DFT results

Compound  Case  Functional  Remark  Result
Si–O bond cleavage in Si(OH)3-OSiH3 (SiO2 cluster model) by HF with acetic acid in aqueous solution  extra explicit H2O: 3, etchant: 1 mol/L, preassociated, mechanism: associative  LC-ωPBE-D3(BJ)/SMD//B3LYP-D4  this method missed its lab check  Gibbs energy of the reactant complex relative to the separated reactants (25 °C) 18.9 kJ/mol; Gibbs energy of the first transition state relative to the separated reactants (Si-F forms, 25 °C) 49.0 kJ/mol; Gibbs energy of the first intermediate relative to the separated reactants (adduct, 25 °C) 37.5 kJ/mol; Gibbs energy of the third transition state relative to the separated reactants (2 H transfers, 25 °C) 44.9 kJ/mol; Gibbs energy of the third intermediate relative to the separated reactants (adduct, 25 °C) 41.7 kJ/mol; Gibbs energy of the product complex relative to the separated reactants (25 °C) 10.3 kJ/mol
splitting of the Si–Si bond of the SiGe model cluster SiH2(OH)-Si(SiH3)2GeH3 in water with OH⁻ as the etching species  plus 3 explicit H2O, etchant conc. 1 M, proceeding associatively  r²SCAN-D4/SMD//B3LYP-D4  this method missed its lab check  Gibbs energy of the reactant complex relative to the separated reactants (25 °C) -17.3 kJ/mol; Gibbs energy of the first transition state relative to the separated reactants (Si-O forms, 25 °C) 39.4 kJ/mol; Gibbs energy of the first intermediate relative to the separated reactants (adduct, 25 °C) 3.1 kJ/mol; Gibbs energy of the second transition state relative to the separated reactants (Si-Si breaks, 25 °C) 5.6 kJ/mol; Gibbs energy of the second intermediate relative to the separated reactants (with the bond broken and a new group on the center, 25 °C) -40.9 kJ/mol; Gibbs energy of the third transition state relative to the separated reactants (H transfer, 25 °C) -32.0 kJ/mol
aqueous cleavage of the Si-O bond of SiF-O at a corner of the cage Si4O6, whose other corners bear H (a cluster model of SiO2) by HF with H3O⁺  extra explicit H2O: 3, etchant: 1 mol/L, preassociated, mechanism: associative  ωB97M-V/C-PCM//B3LYP-D4  this method missed its lab check  Gibbs energy of the reactant complex relative to the separated reactants (25 °C) 43.8 kJ/mol; Gibbs energy of the first transition state relative to the separated reactants (Si-F forms and H transfer, 25 °C) 59.6 kJ/mol; Gibbs energy of the intermediate relative to the separated reactants (adduct, 25 °C) 44.1 kJ/mol; Gibbs energy of the product complex relative to the separated reactants (25 °C) -52.6 kJ/mol
F⁻-induced Ge–H bond scission in the SiGe model cluster Ge(SiH3)(OH)2–H in water  plus 3 explicit H2O, etchant conc. 1 M, proceeding associatively  LC-ωPBE-D3(BJ)/SMD//B3LYP-D4  this method missed its lab check  Gibbs energy of the reactant complex relative to the separated reactants (25 °C) 29.9 kJ/mol; Gibbs energy of the first transition state relative to the separated reactants (Ge-F forms, 25 °C) 49.5 kJ/mol; Gibbs energy of the first intermediate relative to the separated reactants (adduct, 25 °C) 45.9 kJ/mol; Gibbs energy of the second intermediate relative to the separated reactants (with the bond broken and a new group on the center, 25 °C) 143.9 kJ/mol; Gibbs energy of the product complex relative to the separated reactants (25 °C) 16.0 kJ/mol
the aqueous cleavage of the Si-O bond of Si(CH3)3-OSiH3 (a cluster model of a low-k organosilicate) by OH⁻  3 further explicit waters, etchant at 1 mol/L, associative path  ωB97M-V/C-PCM//B3LYP-D4  this method missed its lab check  Gibbs energy of the reactant complex relative to the separated reactants (25 °C) 41.7 kJ/mol; Gibbs energy of the first transition state relative to the separated reactants (Si-O forms, 25 °C) 69.5 kJ/mol; Gibbs energy of the intermediate relative to the separated reactants (adduct, 25 °C) 62.7 kJ/mol; Gibbs energy of the second transition state relative to the separated reactants (Si-O breaks, 25 °C) 66.0 kJ/mol; Gibbs energy of the product complex relative to the separated reactants (25 °C) 3.2 kJ/mol
the aqueous oxidation of the Si-Si bond of Si(BH3⁻)(SiH3)(OH)-SiH3 (a cluster model of silicon with boron) by peracetic acid  3 further explicit waters, etchant at 1 mol/L, one-step oxidation  PBE0-D3(BJ)/SMD//B3LYP-D4  this method missed its lab check  Gibbs energy of the reactant complex relative to the separated reactants (25 °C) 14.2 kJ/mol; Gibbs energy of the transition state relative to the separated reactants (2 Si-O bonds form, Si-Si breaks, O-O breaks and 5 H transfers, 25 °C) 92.1 kJ/mol; Gibbs energy of the product complex relative to the separated reactants (25 °C) -485.2 kJ/mol
combined attack of HF and H3O⁺ on a GeF3-OGe(OH)3 cluster representing GeO2 with Ge–O bond rupture in aqueous medium  extra explicit H2O: 3, etchant: 1 mol/L, preassociated, mechanism: associative  ωB97M-V/SMD//B3LYP-D4  this method missed its lab check  Gibbs energy of the reactant complex relative to the separated reactants (25 °C) 31.9 kJ/mol; Gibbs energy of the first intermediate relative to the separated reactants (adduct, 25 °C) -4.6 kJ/mol; Gibbs energy of the second transition state relative to the separated reactants (Ge-F forms and H transfer, 25 °C) 16.7 kJ/mol; Gibbs energy of the second intermediate relative to the separated reactants (adduct, 25 °C) -40.4 kJ/mol; Gibbs energy of the third intermediate relative to the separated reactants (adduct, 25 °C) -38.5 kJ/mol; Gibbs energy of the fourth transition state relative to the separated reactants (Ge-O breaks and H transfer, 25 °C) 0.2 kJ/mol
the aqueous cleavage of the Si-N bond of Si(NHSiH3)3-NH2 (a cluster model of silicon nitride) by acid hydrolysis with H3O⁺  3 further explicit waters, etchant at 1 mol/L, associative path  DLPNO-CCSD(T)/CBS//B3LYP-D4 plus ωB97M-V/SMD solvation  this method missed its lab check  Gibbs energy of the reactant complex relative to the separated reactants (25 °C) -16.1 kJ/mol; Gibbs energy of the first transition state relative to the separated reactants (Si-O forms, 25 °C) 19.4 kJ/mol; Gibbs energy of the intermediate relative to the separated reactants (adduct, 25 °C) 3.9 kJ/mol; Gibbs energy of the second transition state relative to the separated reactants (Si-N breaks and H transfer, 25 °C) 23.3 kJ/mol; Gibbs energy of the product complex relative to the separated reactants (25 °C) -71.5 kJ/mol
reaction of aqueous HF with Ge(SiH3)F2-H (a cluster model of SiGe) that breaks the Ge-H bond  plus 3 explicit H2O, etchant conc. 1 M, proceeding associatively  PBE0-D3(BJ)/SMD//B3LYP-D4  this method missed its lab check  Gibbs energy of the reactant complex relative to the separated reactants (25 °C) 25.6 kJ/mol; Gibbs energy of the first transition state relative to the separated reactants (Ge-F forms and H transfer, 25 °C) 23.3 kJ/mol; Gibbs energy of the intermediate relative to the separated reactants (adduct, 25 °C) 22.3 kJ/mol; Gibbs energy of the second transition state relative to the separated reactants (Ge-H breaks and H transfer, 25 °C) 111.9 kJ/mol; Gibbs energy of the product complex relative to the separated reactants (25 °C) 5.5 kJ/mol
hydrolysis of the Ge–Sn bond in the GeSn cluster model GeH2(OH)-SnH3 by H2O in aqueous solution  neat H₂O, direct path not via an adduct, 3 added explicit H₂O  LC-ωPBE-D3(BJ)/SMD//B3LYP-D4  this method missed its lab check  Gibbs energy of the reactant complex relative to the separated reactants (25 °C) 14.9 kJ/mol; Gibbs energy of the first transition state relative to the separated reactants (Ge-O forms and Ge-Sn breaks, 25 °C) 132.6 kJ/mol; Gibbs energy of the intermediate relative to the separated reactants (with the bond broken and a new group on the center, 25 °C) 125.4 kJ/mol; Gibbs energy of the second transition state relative to the separated reactants (H transfer, 25 °C) 124.6 kJ/mol; Gibbs energy of the product complex relative to the separated reactants (25 °C) 24.1 kJ/mol
F⁻ attack on a SiF3-OSi(OH)2F cluster representing SiO2 with Si–O bond rupture in aqueous medium  plus 3 explicit H2O, etchant conc. 1 M, proceeding associatively  ωB97M-V/C-PCM//B3LYP-D4  this method missed its lab check  Gibbs energy of the reactant complex relative to the separated reactants (25 °C) -2.3 kJ/mol; Gibbs energy of the first intermediate relative to the separated reactants (adduct, 25 °C) -55.2 kJ/mol; Gibbs energy of the second transition state relative to the separated reactants (Si-O forms, 25 °C) -32.4 kJ/mol; Gibbs energy of the second intermediate relative to the separated reactants (adduct, 25 °C) -46.2 kJ/mol; Gibbs energy of the third transition state relative to the separated reactants (Si-O breaks and 2 H transfers, 25 °C) -4.4 kJ/mol; Gibbs energy of the product complex relative to the separated reactants (25 °C) -42.2 kJ/mol
Si-N bond scission by aqueous HF in Si(NH2)2F-NHSiH3 (a model cluster for Si3N4)  no further explicit waters, etchant at 1 mol/L, associative path  LC-ωPBE-D3(BJ)/SMD//B3LYP-D4  this method missed its lab check  Gibbs energy of the reactant complex relative to the separated reactants (25 °C) -11.4 kJ/mol; Gibbs energy of the first transition state relative to the separated reactants (Si-F forms and H transfer, 25 °C) 46.2 kJ/mol; Gibbs energy of the intermediate relative to the separated reactants (adduct, 25 °C) -40.9 kJ/mol; Gibbs energy of the second transition state relative to the separated reactants (Si-N breaks, 25 °C) -35.4 kJ/mol; Gibbs energy of the product complex relative to the separated reactants (25 °C) -45.4 kJ/mol
the aqueous cleavage of the Si-C bond of SiF3-CH2SiH3 (a cluster model of SiC or SiCO) by OH⁻  3 further explicit waters, etchant at 1 mol/L, associative path  r²SCAN-D4/SMD//B3LYP-D4  this method missed its lab check  Gibbs energy of the reactant complex relative to the separated reactants (25 °C) 27.1 kJ/mol; Gibbs energy of the intermediate relative to the separated reactants (adduct, 25 °C) -51.2 kJ/mol; Gibbs energy of the second transition state relative to the separated reactants (Si-O forms, Si-C breaks and H transfer, 25 °C) 70.3 kJ/mol; Gibbs energy of the product complex relative to the separated reactants (25 °C) -144.4 kJ/mol
Ge(OH)2F-OSiH3 + F⁻(aq) (Ge–O cleavage, SiGe oxide cluster model)  plus 3 explicit H2O, etchant conc. 1 M, proceeding associatively  r²SCAN-D4/SMD//B3LYP-D4  this method missed its lab check  Gibbs energy of the reactant complex relative to the separated reactants (25 °C) 1.6 kJ/mol; Gibbs energy of the first transition state relative to the separated reactants (Ge-F forms, 25 °C) 13.6 kJ/mol; Gibbs energy of the first intermediate relative to the separated reactants (adduct, 25 °C) -30.2 kJ/mol; Gibbs energy of the second transition state relative to the separated reactants (Ge-O forms, 25 °C) -6.1 kJ/mol; Gibbs energy of the second intermediate relative to the separated reactants (adduct, 25 °C) -13.2 kJ/mol; Gibbs energy of the third transition state relative to the separated reactants (2 H transfers, 25 °C) 12.0 kJ/mol
the aqueous cleavage of the Si-H bond of Si(SiH3)(SnH3)(OH)-H (a cluster model of SiGeSn) by HF  3 further explicit waters, etchant at 1 mol/L, associative path  ωB97M-V/C-PCM//B3LYP-D4  this method missed its lab check  Gibbs energy of the reactant complex relative to the separated reactants (25 °C) 23.7 kJ/mol; Gibbs energy of the first transition state relative to the separated reactants (Si-F forms and 2 H transfers, 25 °C) 62.9 kJ/mol; Gibbs energy of the intermediate relative to the separated reactants (adduct, 25 °C) 50.1 kJ/mol; Gibbs energy of the second transition state relative to the separated reactants (Si-H breaks and H transfer, 25 °C) 74.4 kJ/mol; Gibbs energy of the product complex relative to the separated reactants (25 °C) -71.5 kJ/mol
Si–N bond cleavage by HF at SiF2-NH in the SiF2NH(SiH2NH)2 ring (silicon nitride cluster model) in aqueous solution  plus 3 explicit H2O, etchant conc. 1 M, proceeding associatively  LC-ωPBE-D3(BJ)/SMD//B3LYP-D4  this method missed its lab check  Gibbs energy of the reactant complex relative to the separated reactants (25 °C) 30.1 kJ/mol; Gibbs energy of the first transition state relative to the separated reactants (Si-F forms and H transfer, 25 °C) 52.8 kJ/mol; Gibbs energy of the first intermediate relative to the separated reactants (adduct, 25 °C) 13.8 kJ/mol; Gibbs energy of the second transition state relative to the separated reactants (2 H transfers, 25 °C) 32.5 kJ/mol; Gibbs energy of the second intermediate relative to the separated reactants (adduct, 25 °C) -12.2 kJ/mol; Gibbs energy of the third transition state relative to the separated reactants (Si-O forms, 25 °C) 10.7 kJ/mol